Calculated properties

## Si2Cl6 on clean Ta-terminated θ-TaN(0001), coverage 1.12 per nm², reacted: split into Si2 (on Ta) and 6 × Cl (on Ta), 6 Si-Cl bonds opened
rev-vdW-DF2 results
remark: the same calculation in r2SCAN+rVV10 missed its lab check; the surface is metastable, as it has a lower form; other products may be lower
reactive adsorption energy relative to the gas-phase molecule (negative = exothermic): -10.32 eV

## amorphous phase of In-Ga-Zn-O with 5:1:3 cation stoichiometry, O atom (bonded to 3 In and 1 Zn; 2.89 Å from the defect) at an O vacancy holding one H (charge +1; as H on metal; the missing O was bonded to 2 In and 2 Zn; nearest metals Zn at 1.8 Å, In at 2.2 Å, In at 2.2 Å, Zn at 2.9 Å and Zn at 3.5 Å)
r2SCAN results
remark: not checked against measurements; a learned potential made the glass; without the cell's charged background, about 0.2 eV higher per unit of positive charge; with the core hole its sign may differ
initial-state ΔBE(O 1s) vs. the O mean in the defect-free film: 0.13 eV
initial-state oxygen 1s core-electron binding energy minus that of the same atom without the defect: 0.03 eV

## (Ca, Ge)-codoped AlN in the rocksalt structure (25% and 25% of cation sites, respectively), fully relaxed, single Al24Ca12Ge12N48 SQS
PBEsol results
remark: the same calculation in r2SCAN+rVV10 missed its lab check
energy relative to the wurtzite phase: 294.5 meV per formula unit

## Si, Bi(Si)-Bi(Si) pair, net magnetization 1 μB (q = +1), 0 μB (q = 0)
HSE06 results
remark: one charge is never the lowest (negative U); it has rearranged away from the named sites; the pair isn't bound at some charges; one vibration describes it poorly; from an extrapolated curve; such barriers missed their lab check, and real ones can be far lower
classical electron capture barrier at charge +1 from the configuration coordinate diagram: 0.00 eV
Marcus electron-capture barrier, q = +1: 0.00 eV
Marcus activation energy for hole capture by the defect in charge state 0: 0.14 eV

## Rh at the coincidence interface of Cu(111) with N-terminated TiN(111), one solute atom per 0.66 nm², matched at 4:3 surface cells, rotated by 30°, TiN strained by -2.4% and -2.4%
r2SCAN results
remark: this method missed its lab check; an idealized interface, with no sites tried inside the TiN
Δ(2γ_int) per solute atom in the Rice-Wang model, solute on the Cu fracture surface (negative = embrittling): 0.08 eV
change in the Griffith work of interfacial separation due to the solute (solute on the Cu fracture surface): 0.02 J/m²

## V_Ga near the SiO2/GaN interface on the polar faces of GaN, 3.3 Å deep in GaN from interface 1, the Ga-polar (0001) face of GaN in contact with SiO2, 4-fold N coordinated
HSE06 results
remark: one site in one model; this method missed its lab check; includes rebonding
defect level above the GaN VBM for a change of charge from 0 to -1 with atoms frozen in the initial-state geometry: 1.85 eV
E(q = -1, geometry of q = 0) − E(q = -1, relaxed geometry): 0.75 eV
defect level above the GaN VBM for a change of charge from -1 to 0 with atoms frozen in the initial-state geometry: 0.42 eV
E(q = 0, geometry of q = -1) − E(q = 0, relaxed geometry): 0.68 eV
mass-weighted displacement ΔQ between charge states 0 and -1: 8.9 amu^½ Å

## reconstructed, unterminated β-Si3N4(0001) slab, one impact of a neutral 5 eV Cl atom, incident along the normal, aimed at a point 0.1 Å from the highest Si atom, on a line that passes 0.10 Å from Si 0.6 Å below the top and 1.66 Å from N at the top, slab at 0 K, at the moment of the greatest force on the projectile
r2SCAN results
remark: not checked against measurements; one trajectory, not a mean
potential energy with respect to the substrate at rest and the projectile at infinite separation: 2.86 eV

## Co [Fm-3m], free-standing [111] nanowire (d = 0.83 nm), 31-atom repeat unit
PBEsol results
average bond length change upon relaxation from the ideal cut: -2.0 %
max. NW cross-sectional width (nucleus to nucleus): 7.2 angstrom

## TiCl4* dissociation to TiCl3* + Cl* over H-precovered (17.6 nm⁻²), Si-terminated C54-TiSi2(111), slab cell with a surface area of 1.36 nm²
rev-vdW-DF2 results
remark: this method missed its lab check on clean surfaces' barriers; the surface itself rearranges; the layer has a lower arrangement that the search missed; the barrier may be too high, as the path starts above the reactants' lowest state; the search may have missed a lower arrangement of the layer; may include a further rebuilding of the surface
intrinsic activation energy of the surface step, from the adsorbed reactant: 0.79 eV

## gas-phase reaction SiH(CH3)2(N(CH3)2) + H2 → SiH2(CH3)(N(CH3)2) + CH4
ωB97M-V//ωB97X-D3(BJ) results
remark: this method missed its lab check on activation energies
activation enthalpy at 298 K relative to the separated reactants on the singlet surface: 271.1 kJ/mol

## single Se atom on a pristine freestanding 1H-WS2 monolayer, position: landing site
r2SCAN+rVV10 results
absolute height relative to the sheet midplane: 3.61 angstrom
Bader charge q on the Se atom: -0.09 e
PAW-sphere magnetic moment of Se: 0.00 Bohr magnetons
shortest guest–sheet Se–S distance: 2.10 angstrom
maximum displacement of the membrane atoms: 0.05 angstrom
total m_spin: 0.00 Bohr magnetons

## otherwise pristine Si(001)-2×1 surface except for one Ge atom located just underneath the site, reaction SiH2Cl* → SiH2* + Cl* (decomposition of an adsorbed fragment; the group's Cl moves to a surface Si atom that is three or more bonds from its site, and its Si atom bonds to a surface Si atom that is two bonds from its site) at the two atoms of one dimer (Si-SiH2Cl and Si-Cl), in-plane supercell area 2.36 nm²
RPBE//r2SCAN+rVV10 results
remark: not checked against measurements; a state with two lone dangling bonds may have a lower, spin-polarized form; the reference surface relaxed to a lower form
ΔE_rxn: -0.29 eV

## polar Pca2₁ phase of HfO2 with 6.25 cat.% La and 3.12 cat.% W, cell and ions relaxed to zero stress, single Hf29La2WO64 SQS cell, single-domain state, 1 along the long axis, 3 along P measured from the fluorite phase
r2SCAN results
remark: not checked against measurements
C11: 312 GPa
C22: 384 GPa
C33: 378 GPa
C23: 127 GPa
C13: 94 GPa
C12: 123 GPa

## SiMe3(NMe2) adsorbed on bare anatase TiO2(001), intact molecule, surface coverage 0.78 nm^-2
r2SCAN+rVV10 results
remark: the clean slab may have lower forms; the real surface's reconstruction is left out
Bader charge on the adsorbate (net, positive for electron loss): 0.16 e
ΔE_vac on adsorption: -1.04 eV

## surface-fluorinated monoclinic HfO2(-111) (F areal density 18.3 nm⁻²), one impact of a neutral 25 eV Ar atom, angle of incidence 55° (normal = 0°), 1.61 Å from F 1.2 Å above the top and 1.79 Å from F 0.3 Å above the top, 0 K, depth below the topmost host atom, negative for positions above it
r2SCAN molecular dynamics results
remark: one trajectory, not a mean
rise in potential energy 1.2 fs into the simulation: -0.02 eV
rise in potential energy 7.1 fs into the simulation: 0.02 eV
rise in potential energy 13 fs into the simulation: 0.10 eV
rise in potential energy 18.9 fs into the simulation: 0.16 eV
rise in potential energy 24.9 fs into the simulation: 0.31 eV
rise in potential energy 30.8 fs into the simulation: 1.52 eV

## gaseous Be(OH), name: hydroxoberyllium
binary-encounter-Bethe (BEB) theory on G0W0 levels//ωB97X-D3(BJ) results
remark: not checked against measurements
electron-impact TICS at 10 eV: 0.246 Å²
electron-impact TICS at 12 eV: 0.534 Å²
electron-impact TICS at 15 eV: 1.10 Å²
electron-impact TICS at 20 eV: 1.98 Å²
electron-impact TICS at 30 eV: 3.11 Å²
electron-impact TICS at 50 eV: 3.97 Å²

## commensurately strained Al0.25Ga0.75N on (0001) GaN, Ga atom (bonded to 3 N at 1.95 to 2.00 Å; 1.9 Å from the defect's centre; 6.1 Å into the GaN from the interface at the Ga face (0001) of GaN) at an N vacancy (charge 0; spin moment 1 μB; 6.2 Å into the GaN from the interface at the N face (000-1) of GaN) in a stack
PBEsol ΔSCF on HSE06 geometries results
remark: atoms' shifts narrowly missed their lab check; one small model of the interface; the alloy is an ordered stand-in
initial-state term of the Ga 2p XPS chemical shift, measured from the mean peak position within the GaN layer of the defect-free model: 0.36 eV
core-hole relaxation part of the Ga 2p chemical shift with respect to the mean line inside the defect-free GaN: -0.58 eV

## amorphous In-Ga-Zn oxide (In:Ga:Zn = 1:1:4), Zn atom (bonded to 4 O; 1.83 Å from the defect) at an O vacancy (charge +2; the missing O was bonded to 1 In and 3 Zn; nearest metals Zn at 1.8 Å, Zn at 2.0 Å, Zn at 2.2 Å, In at 2.4 Å and Ga at 3.5 Å)
r2SCAN results
remark: such values missed their lab check; a learned potential made the glass
nuclear quadrupole coupling constant C_Q of ⁶⁷Zn: 17.8 MHz
electric field gradient asymmetry parameter: 0.86

## reaction CoCp(CO)2* → CoCp(CO)* + CO* on Si-terminated CoSi2(111) precovered with 3.4 (Cp) per nm², slab cell with a surface area of 1.49 nm²
harmonic transition-state theory on RPBE//rev-vdW-DF2 results
remark: the barrier may be far too high, as the path may not begin at the reactant's lowest pose; the layer rearranges into a higher form than its reference, and a lower one may exist; the search may have missed a lower arrangement of the layer; may be too fast, as any rise to the separated fragments isn't counted; the reactant is unbound in this method, so this means little
200 °C forward rate constant, log10(k/s⁻¹): -16.3
300 °C forward rate constant, log10(k/s⁻¹): -11.6
400 °C forward rate constant, log10(k/s⁻¹): -8.3

## Al1 N1, Va(Al)-Hf(Al) pair, charge +1, spin 3/2, about Cs symmetry, nucleus: N with 3 Al at 1.87 to 1.89 Å, with the most spin, mean of 2 alike
DD-PBE0 on HSE06 geometries results
remark: the ground state is unsure
isotropic part of the nitrogen-14 hyperfine tensor: 9.27 MHz
¹⁴N anisotropic hyperfine constant b (A∥ = a + 2b): 12.5 MHz
¹⁴N quadrupole coupling constant e²qQ/h: 5.58 MHz
local spin population from Voronoi analysis: 0.835 electrons

## a-HfO2/a-InGaZn4O7 stack, Ga atom (bonded to 3 O at 1.81 to 2.21 Å and 1 N at 1.83 Å; bonded to the added N; 0.2 Å into the amorphous InGaZn4O7 from the interface) at an O vacancy with 2 N in place of 2 O beside it (charge +6; 1.3 Å into the amorphous InGaZn4O7 from the interface) in a stack
r2SCAN ΔSCF on HSE06 geometries results
remark: atoms' shifts narrowly missed their lab check; one small model of the interface; includes a wider rearrangement of the stack; an unsure alignment; atoms move off their sites; the defect has rebonded away from its first site
Ga 2p core-level shift (CLS) referenced to the same atom in the defect-free cell: 0.82 eV

## CH3CHOH adsorbed on Ir(111) precovered with 3.1 acac per nm², 1.61 nm² cell, acac: acetylacetonate
rev-vdW-DF2 results
remark: the layer rearranges into a higher form than its reference, and a lower one may exist; the layer has a lower arrangement that the search missed; the search may have missed a lower arrangement of the layer
Bader charge on the adsorbate (net): -0.10 e
adsorbate-induced work function change: -0.12 eV
highest-frequency harmonic mode of the adsorbate: 3083 cm⁻¹

## reaction N2H4* → 2 NH2* on Mo(110) precovered with 2.3 (EtCp) per nm², slab cell with a surface area of 1.75 nm²
harmonic transition-state theory on r2SCAN+rVV10//rev-vdW-DF2 results
remark: the same calculation in rev-vdW-DF2 missed its lab check on clean surfaces' barriers
200 °C forward rate constant, log10(k/s⁻¹): 10.1
300 °C forward rate constant, log10(k/s⁻¹): 10.7
400 °C forward rate constant, log10(k/s⁻¹): 11.1
log10 of the reverse rate coefficient in s⁻¹ per surface site at 300 °C, for unit coverages of the reacting species: -16.4

## amorphous Ga-Zn-O with Ga:Zn = 2:1, O atom (bonded to 2 Ga and 1 Zn; 3.57 Å from the defect) at an O vacancy holding one H (charge -1; as H on metal; the missing O was bonded to 2 Ga and 1 Zn; nearest metals Ga at 1.4 Å, Zn at 1.8 Å, Ga at 2.2 Å, Ga at 3.1 Å and Ga at 3.2 Å)
HSE06 on r2SCAN geometries results
remark: such values missed their lab check; a learned potential made the glass; metals trap two of the electrons; the sign means little, as η is near 1
C_Q (e²qQ/h) of ¹⁷O: -4.32 MHz

## clean alpha-Al2O3 (1-102), ordered monolayer of the amine C12H27N (R-NH2 → RNH2*, R = dodecyl), surface density 4.11 molecules per nm², 1 in each cell
rev-vdW-DF2 results
remark: this kind of calculation missed its lab check; such tilts were far too large
tail-group tilt (from surface normal): 46 deg

## aqueous Si-O scission with H3PO4 as the etching species (SiF3-OSiH3 cluster for SiO2), microsolvated by 4 extra waters, 1 mol/L etchant, associative route
PBE0-D3(BJ)/SMD//B3LYP-D4 results
remark: this method missed its lab check; in ωB97M-V/SMD it lies below a neighboring minimum, so is no barrier from that side
ΔG‡ for H transfer via TS3 measured from the separated reactants at 25 °C: 14.8 kJ/mol

## hydrogenated amorphous silicon carbide (SiC:H) with 42% H (modelled as Si40C44H60), reaction Si-H + H2S → Si-SH + H2 of one molecule with one Si-H bond, at one 1.49 Å bond picked as typical, with the attacked Si bonded to 2 H and 2 C, and the leaving H to 1 Si
PBE0-D3(BJ) on r2SCAN+rVV10 geometries results
remark: not checked against measurements; the glass is a bond-switching model
pre-reactive complex energy relative to the separated reactants (free molecule and empty glass): 0.16 eV

## lone Ta atom adsorbed on Au(111) with both in-plane lattice constants expanded by 1.5%
transition-state theory on PBEsol results
remark: not checked against measurements; the adatom is metastable, as it's lower once it enters or rearranges the surface; the prefactor is assumed, and may be tenfold off
single-path hopping rate in the most favourable direction at 25 °C: 1e+10 s⁻¹
single-path hopping rate in the most favourable direction at 100 °C: 4.6e+10 s⁻¹
single-path hopping rate in the most favourable direction at 250 °C: 2.8e+11 s⁻¹

## amorphous Ga-Zn-O with Ga:Zn = 1:5, 13 O atoms (those within 4 Å of the defect) at an O vacancy holding one H (charge -1; as H on metal; the missing O was bonded to 1 Ga and 3 Zn; nearest metals Ga at 1.6 Å, Zn at 1.7 Å, Zn at 2.1 Å, Zn at 2.2 Å and Zn at 3.0 Å)
r2SCAN results
remark: not checked against measurements; a learned potential made the glass; it may ionize in a larger cell; metals trap two of the electrons, and in HSE06 such forms are almost never as stable as charge +1; without the cell's charged background, about 0.2 eV higher per unit of positive charge
average initial-state O 1s BE shift vs. the same atoms in the defect-free cell: -0.22 eV

## amorphous In-Ga-O with In:Ga = 1:2, Ga atom (bonded to 4 O; 2.86 Å from the defect) at an O vacancy (charge +2; the missing O was bonded to 3 In and 1 Ga; nearest metals Ga at 2.3 Å, In at 2.3 Å, In at 2.4 Å, In at 2.7 Å and Ga at 2.9 Å)
r2SCAN results
remark: such values missed their lab check; a learned potential made the glass
C_Q(⁷¹Ga): 21.3 MHz
electric field gradient asymmetry parameter: 0.63

## monoclinic Ga2O3, S(O) defect, q = +1, S = 1/2, 3-fold coordinated O site with a mean Ga–O distance of 1.91 Å, approximate C1 symmetry
PBEsol on HSE06 geometries results
remark: this charge is never the stable one
total spin population on the Ga atoms: 0.03 electrons
total spin population on the O atoms: 0.49 electrons
total spin population on the S atoms: 0.47 electrons

## Ga1 N1, Mn(Ga)-B(Ga) pair, charge +1, C1 symmetry, local vibrational mode: the 10th highest of 10, in a phonon gap
r2SCAN results
remark: its lab check passed, but had no case like this
Δω_harm (¹¹B→¹⁰B at defect B): 3.1 cm⁻¹
ν_harm(¹⁵N) − ν_harm(¹⁴N) for substitution of one N at a distance of 1.67 Å from the defect B: -6.6 cm⁻¹